Simulation summary

1. Ag2F7Zr (C2/c, No. 15): r2SCAN meta-GGA dE_g/dP -7.3 meV/GPa, calculated V(dE_g/dV) 0.43 eV, calculated a_V (lowest direct gap) -0.70 eV, log-log slope of magnetic moment versus volume 0.07, bulk modulus under hydrostatic loading 59.7 GPa
2. Ag4CaMg6 (P-6m2, No. 187): r2SCAN meta-GGA imaginary part of the interband dielectric function at 0.5 eV 162, imaginary part of the interband dielectric function at 0.75 eV 73, imaginary part of the interband dielectric function at 1 eV 32, imaginary part of the interband dielectric function at 1.25 eV 18, imaginary part of the interband dielectric function at 1.5 eV 12, imaginary part of the interband dielectric function at 2 eV 6.1
3. ordered HgI0.5Br0.5 (I4mm, No. 107): r2SCAN+rVV10 Br NQCC (absolute value) 218 MHz, highest Br NQR frequency 109 MHz
4. AgCu2RhSc4 (R-3m, No. 166): r2SCAN meta-GGA cell volume per atom 17.6 Å³ per atom